Calculated properties

We ran PBEsol on HSE06 geometries on fluorine at the oxygen position adjacent to yttrium at the hafnium position (F_O–Y_Hf) in HfZrO4 in Pc, monoclinic (polar orthorhombic phase, Hf and Zr in alternate (001) planes, charge +1, spin 1/2, on the O site with 2 Hf and 1 Zr at a mean 2.11 Å, about C1 symmetry, nucleus: Zr with 7 O at 2.05 to 2.24 Å, 2.17 Å from the atom with the most spin) (remark: a lower, rearranged state exists) and found that its C_Q(⁹¹Zr) is 32.4 MHz and its ∫(ρ↑ − ρ↓) dV over the atom's Voronoi cell is -0.013 electrons.
We ran ωB97M-V/C-PCM//B3LYP-D4 on the attack of OH⁻, accompanied by N(CH3)4⁺, that cleaves the Si–Ge bond of SiH3-GeH3 (a molecular model of SiGe) in water (3 further explicit waters, etchant at 1 mol/L, its parts already together, associative path) (remark: this method missed its lab check; ωB97M-V's barriers for Ge and SiGe are far above those from measured etch rates) and found that its Gibbs free energy barrier at 25 °C (largest rise from the reactants or any preceding minimum) is 39.2 kJ mol⁻¹ and its decadic logarithm of the Eyring–Polanyi rate per bond in s⁻¹ at 25 °C with the pre-formed etchant complex at 1 mol dm⁻³ is 5.9.
When potassium at the aluminum position (K_Al) in 2H-AlN (net spin 0 μB at charge +2 and 1 μB at charge +1) is calculated with DD-r²SCAN (remark: the spin is unsure; may be a broken-symmetry spin state; such values missed their lab check), the photoluminescence linewidth at 0 K for recombination of a conduction-band electron with the defect in charge state +2 is 0.56 eV.
When CHCCO(ads) → CHC(ads) + CO(ads) on Rh(100) is calculated with rev-vdW-DF2 (remark: this method missed its lab check), the activation energy from the adsorbed reactant is 0.43 eV.
We ran GGA-PBEsol on the band of the torsion of OH bonded to Si (one mode per cell) at the reacting site before the step Hf-O-H* + InMe3 → Hf-O-InMe2* + CH4 (earlier: HfCl4 binds at O-H and loses Cl as HCl, then H2O replaces the grafted group's Cl with OH, releasing HCl (three times)) on (101)-oriented alpha-cristobalite SiO2 with 4.9 Q3 Si-OH surface sites per nm² (1.6 nm² cell) (remark: not checked against measurements) and found that its per-cell infrared absorption intensity for light polarized normal to the surface is 4.4 km/mol.
We ran HSE on arsenic at the bismuth position (As_Bi) in rhombohedral Bi2Se3 and found that its d_min(As–Se), q = 0 is 2.47 Å and its distance of the As atom from the lattice site, charge 0 is 0.11 Å.
When Se on Si's site next to interstitial Cl in diamond cubic Si in Fd-3m (charge 0, spin 1/2, about Cs symmetry, nucleus: Si with 1 Cl at 2.06 Å and 3 Si at 2.32 to 2.33 Å, 4.76 Å from the atom with the most spin) is calculated with HSE (remark: probably depends on the cell's size; sensitive to the k-mesh; the isotropic part lacks core polarization), the weakest principal silicon-29 hyperfine coupling is -16.7 MHz, the ²⁹Si A-tensor principal component of second-largest magnitude is -17.1 MHz and the ²⁹Si HF tensor principal value A_ii (largest in magnitude) is -20.3 MHz.
When titanium at the magnesium position (Ti_Mg) in MgO in Fm-3m, cubic (charge +1, 1 unpaired electron, no free-carrier scattering, 1e20 defects/cm³) is calculated with r²SCAN + T-matrix and Boltzmann transport (remark: this method missed its lab check on dopants that give free carriers; the defect's scattering is probably a little low; leaves out scattering by the defect's spin or reorientation), the lattice thermal conductivity at room temperature with a boundary scattering length of 20 nm is 18.0 W m-1 K-1, the lattice thermal conductivity at room temperature with a boundary scattering length of 100 nm is 29.1 W m-1 K-1 and the lattice thermal conductivity at room temperature with a boundary scattering length of 1000 nm is 39.6 W m-1 K-1.